Calculated properties

Compound	Symmetry	Case	Theory	Volume per atom [Å³ per atom]
N3Ti4	Cmmm	-	r2SCAN-L	10.8
Au3Hf5	P4/mmm	-	DFT (PBEsol)	19.7
Br6MgSbTl	P-31m	-	HSE06 hybrid DFT	38.5
Si2HCl5	P21/c	-	rVV10	25.4
Al4NbRu5	P4/mmm	pressure: 6 GPa	PET-OMAD-S (machine-learned potential)	13.3
RuSi2V5	P-4m2	-	PET-OMat-S (machine-learned potential)	13.0
Ga4La2ScY	P4/mmm	-	DFT (PBEsol)	22.7
AlCu2Rh2Ti3	Pmm2	-	DFT (PBEsol)	14.2